1. O interstitial near the amorphous HfO$_2$/amorphous SiO$_2$ interface, 6.0 Å from interface 1 in a-HfO$_2$, bonded to 2 O for q = +2 and to 3 Hf for q = -2: r2SCAN (remark: one site in one model; a metastable level in HSE06; includes a wider rearrangement of the stack; the defect moves or rebonds away from this site; not converged with the cell's size; its depth differs with its charge; the same calculation in HSE06 missed its lab check) defect level (+1/-2) above E$_V$ of a-HfO$_2$ 0.64 eV, defect level (0/-1) above E$_V$ of a-HfO$_2$ 0.76 eV, defect level (-1/-2) above E$_V$ of a-HfO$_2$ 0.51 eV
2. Al on Hf's site near the interface of amorphous HfO2 on amorphous Al2O3, 1.1 Å into the amorphous HfO2 from interface 2, at a site bonded to 6 O: HISS (remark: one site in one model; a metastable level in HSE06; the same calculation in HSE06 missed its lab check) defect level (0/-1) above E$_V$ of a-HfO$_2$ 1.52 eV